Calculated properties

Crystal, Space group, Case, Theory, Remark, Result
Zn₂STe, R3m, -, GGA-PBEsol, -, volume 23.3 Å³ per atom
Ca₂TiNbO₆, P4/mmm, -, GGA-PBE, -, density 4.240 g/cm³; mean distance to the nearest neighbour 2.111 Å; lattice constant a 3.958 Å; lattice constant c 7.924 Å; mean distance from Ca to its 12 nearest neighbours 2.804 Å
SrZn₂N₂, P2/m, -, PET-OMat-S (machine-learned potential), -, volume 15.3 Å³ per atom
Bi3SbSe3Te3, Pm, -, DFT-LDA, doubtful: the gap is so narrow that the bands may be inverted, electron effective mass 0.11 electron masses
ScInSiGeO₇, P1, -, GGA-PBE, -, calculated band gap 3.14 eV
Ti2CN, P-1, "neutral Ti vacancy (next to 3 C and 3 N), 32-atom cell", GGA-PBEsol, -, density of states within about 0.4 eV of the Fermi level 0.230 states/eV per atom
MoGeSi, I4mm, "(100) facet, 8.2 Å thin film", GGA-PBEsol, doubtful: it includes the strain energy of another functional's geometry, surface energy 2.51 J/m²
CaCN₂, R3̄m, "neutral N on the C site (N_C), calculated in a cell of 32 atoms", GGA-PBE, -, mean outward shift of the defect site's first shell of neighbours -0.004 Å; largest shift of a host atom 0.018 Å
ε-InSe, P6̄m2, "Pb incorporated on the In sublattice (Pb_In) (site 2 of 2), 1 of 16 replaced", PET-OMat-S+D3(BJ) (machine-learned potential), -, substitution energy 1.07 eV
TiS₂, I4₁/amd, "neutral S-site vacancy (V_S), supercell of 24 atoms, under sulfur-rich conditions", rSCAN, doubtful: it includes the strain energy of another functional's geometry, formation energy 1.94 eV
Ta2W2Mo, Fmm2, "(010) surface, 4.6 Å film", GGA-PBE, doubtful, density of states within about 0.2 eV of the Fermi level 1.245 states/eV per atom
ZnS, R3m, "(112̄0) facet, 7.7 Å thin film", GGA-PBE, -, surface energy 0.38 J/m²